Computed values

Compound & Space group & System & Method & Result \\
\hline
MnCo3Si4 & #146 & - & r²SCAN & bulk elastic modulus 229 GPa \\
InGeTe3 & #162 & - & r2SCAN with the gap of HSE06, with independent particles & maximum refractive index over all polarization directions at a wavelength of 1310 nm 3.69 \\
Gd3GaO6 & #36 & - & harmonic phonons in HSE06 (as a correction to r2SCAN's, with PBEsol's Born charges) & 1D u_rms (Ga, 298 K, HSE06) 0.067 Å; average vibrational frequency of Ga (HSE06) 253 cm^-1 \\
double perovskite NiMnIn2O6(010) slab & - & - & r2SCAN+U & surface energy γ 1.55 J m⁻² \\
Sr3Si4 & #71 & - & r²SCAN & D_calc 3.50 g cm⁻³; ΔE vs. competing phases 14 meV per atom; crystal binding energy relative to isolated atoms 3.92 eV atom⁻¹; N(EF) 0.52 per eV per atom \\
Sc8RuAg2 & C2/m & (11-1) surface & r²SCAN & surface energy γ 1.18 J m⁻² \\
ZrNF & #14 & - & r²SCAN & average volume per atom 12.7 Å3/atom \\
CaAl2O4 & Cmcm & - & r²SCAN & bulk elastic modulus 199 GPa \\